* (001) orthorhombic intermetallic Fe2Pd7 surface [Fmmm], 11.6 Å film: DFT (r2SCAN) calculated band gap 0.0 eV
* (001) orthorhombic intermetallic Ti2NbCo3 surface [Imma], 17.6 Å film: hybrid DFT (HSE06) calculated band gap 0.0 eV
* (110) tetragonal intermetallic Zr5NiZn4 surface [P4/mmm], 9.2 Å film: hybrid DFT (HSE06) calculated band gap 0.0 eV
* CuAl5 [P4/mmm], (101) surface, 8.2 Å film: DFT (r2SCAN) calculated band gap 0.0 eV
* intermetallic WIr2Ga, (110)-oriented film, about 10 Å thick, with Sn for the outermost Ga: hybrid DFT (HSE06) calculated band gap 0.0 eV
* (100) tetragonal intermetallic YNbSn surface [P4/nmm], 4.2 Å film: DFT (r2SCAN) calculated band gap 0.0 eV
* intermetallic TiPtAu, (001)-oriented film, about 8 Å thick (on the ordered crystal's own axes): hybrid DFT (HSE06) calculated band gap 0.0 eV
* (101) tetragonal U2N2Te surface [I4/mmm], 11.0 Å film: hybrid DFT (HSE06) (remark: doubtful) calculated band gap 1.3 eV
* (100) orthorhombic Ga2BN3 surface [Imm2], 7.4 Å film: HSE12s calculated band gap 3.1 eV
* Sc3Si [Pnma], (110) surface, 8.2 Å film: LDA (VWN) calculated band gap 0.0 eV
* monoclinic InAl2B2As5 [Cm]: hybrid DFT (HSE06) calculated band gap 0.8 eV
* (10-10) hexagonal intermetallic MgLaZn surface [P-62m], 19.1 Å film: v2-sregTM calculated band gap 0.0 eV
* (010) orthorhombic Al2BAs3 surface [Imm2], 11.4 Å film: GW (G0W0@r2SCAN) calculated band gap 1.6 eV
* (001) monoclinic intermetallic Pd6Au2Ag surface [C2/m], 7.9 Å film: hybrid DFT (HSE06) calculated band gap 0.0 eV
* tetragonal Mg2TeSO8 [P-4m2]: hybrid DFT (HSE06) calculated band gap 5.1 eV
* orthorhombic barium scandium gold telluride (BaScAuTe3) [Cmcm], (110) face, 12.5 Å film: DFT-LDA (remark: doubtful: the cells may differ in a second way, such as a distortion that only some of them made, so their differences needn't come from the stated change) calculated band gap 0.8 eV